crystal  space group  functional  remark  result
Hg3CdSe4  Pmn21  r2SCAN+SOC  The undoped crystal's own electrons and holes change the coefficient by 10 μV/K or more up to 10¹⁹ per cm³ at 300 K, up to 10²⁰ at 600 K and up to 10²⁰ at 900 K, and the second set's often at heavier doping and lower temperature too. Those values, of which some even have their sign reversed, hang on the gap, and on giving electrons and holes the same relaxation time. r2SCAN can close a real gap. HSE06 gives these bands a gap of 0.21 eV  thermoelectric power of the undoped crystal parallel to the c axis at 300 K -91 μV K⁻¹; thermoelectric power of the undoped crystal parallel to the c axis at 600 K -83 μV K⁻¹; thermoelectric power of the undoped crystal parallel to the c axis at 900 K -78 μV K⁻¹
InSiTe<sub>3</sub>  P-31m  r2SCAN+SOC  The undoped crystal's own electrons and holes change the coefficient by 10 μV/K or more up to 10¹⁸ per cm³ at 600 K and up to 10¹⁹ at 900 K, and the second set's often at heavier doping and lower temperature too. Those values, of which some even have their sign reversed, hang on the gap, and on giving electrons and holes the same relaxation time. r2SCAN usually makes a gap too narrow. HSE06 gives these bands a gap of 0.81 eV  Seebeck coefficient along a at zero doping and T = 300 K 252 μV K⁻¹; Seebeck coefficient along a at zero doping and T = 600 K 5 μV K⁻¹; Seebeck coefficient along a at zero doping and T = 900 K -87 μV K⁻¹; thermoelectric power of the undoped crystal parallel to the c axis at 300 K -735 μV K⁻¹; thermoelectric power of the undoped crystal parallel to the c axis at 600 K -371 μV K⁻¹; thermoelectric power of the undoped crystal parallel to the c axis at 900 K -240 μV K⁻¹
palladium(II) sulfite (PdSO<sub>3</sub>)  P2<sub>1</sub>/m  r2SCAN+SOC  The undoped crystal's own electrons and holes change the coefficient by 10 μV/K or more up to 10¹⁹ per cm³ at 900 K, and the second set's often at heavier doping and lower temperature too. Those values hang on the gap, and on giving electrons and holes the same relaxation time. r2SCAN usually makes a gap too narrow. HSE06 gives these bands a gap of 2.38 eV  Seebeck coefficient S of the undoped material in its most conductive direction at 600 K -630 μV K⁻¹; Seebeck coefficient S of the undoped material in its most conductive direction at 900 K -494 μV K⁻¹; thermoelectric power of the undoped crystal along its second-best conducting axis at 600 K -698 μV K⁻¹; thermoelectric power of the undoped crystal along its second-best conducting axis at 900 K -510 μV K⁻¹; thermoelectric power of the undoped crystal along its least conducting principal axis at 600 K 948 μV K⁻¹; thermoelectric power of the undoped crystal along its least conducting principal axis at 900 K 683 μV K⁻¹
MgHgZn<sub>2</sub>Se<sub>4</sub>  I-42m  r2SCAN+SOC  -  S (undoped, 900 K) -555 μV K⁻¹
LaBiO<sub>4</sub>  P2<sub>1</sub>/c  r2SCAN+SOC  The undoped crystal's own electrons and holes change the coefficient by 10 μV/K or more up to 10¹⁸ per cm³ at 900 K, and the second set's often at heavier doping and lower temperature too. Those values hang on the gap, and on giving electrons and holes the same relaxation time. r2SCAN usually makes a gap too narrow. HSE06 gives these bands a gap of 2.23 eV  S (undoped, 900 K) -682 μV K⁻¹
sulvanite copper niobium sulfide  -  r2SCAN+SOC  -  S (undoped, 900 K) 55 μV K⁻¹
Ag<sub>3</sub>SeO<sub>3</sub>F<sub>3</sub>  R3  r2SCAN+SOC  The undoped crystal's own electrons and holes change the coefficient by 10 μV/K or more up to 10²¹ per cm³ at 300 K, up to 10²¹ at 600 K and up to 10²¹ at 900 K, and the second set's often at heavier doping and lower temperature too. Those values, of which some even have their sign reversed, hang on the overlap, and on giving electrons and holes the same relaxation time. r2SCAN can close a real gap. HSE06 gives these bands a gap of 0.95 eV; The holes are so heavy that they may hop rather than move in bands, which the calculation assumes  Seebeck coefficient along a at zero doping and T = 300 K -19 μV K⁻¹; Seebeck coefficient along a at zero doping and T = 600 K -45 μV K⁻¹; Seebeck coefficient along a at zero doping and T = 900 K -61 μV K⁻¹; thermoelectric power of the undoped crystal parallel to the c axis at 300 K -70 μV K⁻¹; thermoelectric power of the undoped crystal parallel to the c axis at 600 K -88 μV K⁻¹; thermoelectric power of the undoped crystal parallel to the c axis at 900 K -97 μV K⁻¹
LaCuTeS  P21/c  r2SCAN+SOC  The undoped crystal's own electrons and holes change the coefficient by 10 μV/K or more up to 10¹⁸ per cm³ at 600 K and up to 10¹⁹ at 900 K, and the second set's often at heavier doping and lower temperature too. Those values hang on the gap, and on giving electrons and holes the same relaxation time. r2SCAN usually makes a gap too narrow. HSE06 gives these bands a gap of 0.87 eV  S (undoped, 300 K) -44 μV K⁻¹; S (undoped, 600 K) -62 μV K⁻¹; S (undoped, 900 K) -50 μV K⁻¹